[r²SCAN] HfTi2N4 [Cmcm] (remark: without scattering by electrons; metallic, and in good metals electrons carry most of the heat; the lattice part leaves out scattering by electrons, so may be too high): phononic thermal conductivity κ_ph parallel to the crystallographic a axis at 300 K from the BTE at the r2SCAN level = 13.77 W/m-K, lattice contribution to the thermal conductivity along b at 300 K (Boltzmann transport, r2SCAN meta-GGA) = 5.30 W/m-K, lattice thermal conductivity along the c axis at 300 K (BTE, r2SCAN) = 5.16 W/m-K, isotopically pure average lattice thermal conductivity at 300 K (r2SCAN, BTE) = 8.12 W/m-K, lattice thermal conductivity along the most conductive direction at 300 K (BTE, r2SCAN) = 13.77 W/m-K
[r²SCAN] wolframite-type ScNbO4 [P2/c]: phononic thermal conductivity κ_ph parallel to the crystallographic a axis at 300 K from the BTE at the r2SCAN level = 8.78 W/m-K, lattice contribution to the thermal conductivity along b at 300 K (Boltzmann transport, r2SCAN meta-GGA) = 5.70 W/m-K, lattice thermal conductivity along the c axis at 300 K (BTE, r2SCAN) = 10.46 W/m-K, thermal-conductivity-weighted median phonon mean free path at 300 K from r2SCAN BTE calculations = 22.8 nm, isotopically pure average lattice thermal conductivity at 300 K (r2SCAN, BTE) = 8.32 W/m-K, four-phonon contribution to the total scattering rate of heat-carrying phonons at 300 K (BTE, r2SCAN) = 4.0 %
[r²SCAN] orthorhombic Sr2Ge [Pnma]: phononic thermal conductivity κ_ph parallel to the crystallographic a axis at 300 K from the BTE at the r2SCAN level = 1.17 W/m-K, lattice contribution to the thermal conductivity along b at 300 K (Boltzmann transport, r2SCAN meta-GGA) = 1.23 W/m-K, lattice thermal conductivity along the c axis at 300 K (BTE, r2SCAN) = 1.26 W/m-K, thermal-conductivity-weighted median phonon mean free path at 300 K from r2SCAN BTE calculations = 10.4 nm, isotopically pure average lattice thermal conductivity at 300 K (r2SCAN, BTE) = 1.23 W/m-K, four-phonon contribution to the total scattering rate of heat-carrying phonons at 300 K (BTE, r2SCAN) = 9.0 %
[r2SCAN+rVV10] GaCsS₂-mC16: phononic thermal conductivity κ_ph parallel to the crystallographic a axis at 300 K from the BTE at the r2SCAN level = 1.20 W/m-K, lattice contribution to the thermal conductivity along b at 300 K (Boltzmann transport, r2SCAN meta-GGA) = 0.67 W/m-K, lattice thermal conductivity along the c axis at 300 K (BTE, r2SCAN) = 3.82 W/m-K, thermal-conductivity-weighted median phonon mean free path at 300 K from r2SCAN BTE calculations = 10.0 nm, isotopically pure average lattice thermal conductivity at 300 K (r2SCAN, BTE) = 1.77 W/m-K, four-phonon contribution to the total scattering rate of heat-carrying phonons at 300 K (BTE, r2SCAN) = 17.1 %
[r²SCAN] AgCuTiTe3 [C2/m]: phononic thermal conductivity κ_ph parallel to the crystallographic a axis at 300 K from the BTE at the r2SCAN level = 1.12 W/m-K, lattice contribution to the thermal conductivity along b at 300 K (Boltzmann transport, r2SCAN meta-GGA) = 1.95 W/m-K, lattice thermal conductivity along the c axis at 300 K (BTE, r2SCAN) = 1.35 W/m-K, thermal-conductivity-weighted median phonon mean free path at 300 K from r2SCAN BTE calculations = 48.6 nm, isotopically pure average lattice thermal conductivity at 300 K (r2SCAN, BTE) = 1.50 W/m-K, four-phonon contribution to the total scattering rate of heat-carrying phonons at 300 K (BTE, r2SCAN) = 9.0 %
[r²SCAN] rhombohedral ScHo₃O₆ [R-3]: phononic thermal conductivity κ_ph parallel to the crystallographic a axis at 300 K from the BTE at the r2SCAN level = 12.94 W/m-K, lattice contribution to the thermal conductivity along b at 300 K (Boltzmann transport, r2SCAN meta-GGA) = 12.94 W/m-K, lattice thermal conductivity along the c axis at 300 K (BTE, r2SCAN) = 11.35 W/m-K, thermal-conductivity-weighted median phonon mean free path at 300 K from r2SCAN BTE calculations = 135.0 nm, isotopically pure average lattice thermal conductivity at 300 K (r2SCAN, BTE) = 12.41 W/m-K, four-phonon contribution to the total scattering rate of heat-carrying phonons at 300 K (BTE, r2SCAN) = 2.0 %
[r2SCAN+rVV10] tetragonal ZrOTe [P4/nmm]: phononic thermal conductivity κ_ph parallel to the crystallographic a axis at 300 K from the BTE at the r2SCAN level = 13.60 W/m-K, lattice contribution to the thermal conductivity along b at 300 K (Boltzmann transport, r2SCAN meta-GGA) = 13.60 W/m-K, lattice thermal conductivity along the c axis at 300 K (BTE, r2SCAN) = 2.10 W/m-K, thermal-conductivity-weighted median phonon mean free path at 300 K from r2SCAN BTE calculations = 57.1 nm, isotopically pure average lattice thermal conductivity at 300 K (r2SCAN, BTE) = 9.97 W/m-K, four-phonon contribution to the total scattering rate of heat-carrying phonons at 300 K (BTE, r2SCAN) = 4.0 %
[r2SCAN+rVV10] chalcopyrite cadmium silicon arsenide: phononic thermal conductivity κ_ph parallel to the crystallographic a axis at 300 K from the BTE at the r2SCAN level = 7.70 W/m-K, lattice contribution to the thermal conductivity along b at 300 K (Boltzmann transport, r2SCAN meta-GGA) = 7.70 W/m-K, lattice thermal conductivity along the c axis at 300 K (BTE, r2SCAN) = 6.88 W/m-K, thermal-conductivity-weighted median phonon mean free path at 300 K from r2SCAN BTE calculations = 198.7 nm, isotopically pure average lattice thermal conductivity at 300 K (r2SCAN, BTE) = 7.53 W/m-K, relative weight of four-phonon processes in the scattering of heat-conducting phonons at 300 K from r2SCAN with van der Waals interactions = 15.4 %